First-principles data

[DD-PBE0 on HSE06 geometries] BN (space group F-43m, No. 216), V_{N}–Si_{B} pair, charge -1, spin 1/2, about C1 symmetry, nucleus: Si with 3 N at 1.89 to 1.97 Å and 3 B at 2.00 to 2.14 Å, part of the defect, 2.14 Å from the atom with the most spin (remark: the isotropic part lacks core polarization): isotropic part of the ²⁹Si hyperfine tensor = 41.6 MHz, ²⁹Si anisotropic HFCC A_aniso (A∥ = A_iso + 2A_aniso) = -30.4 MHz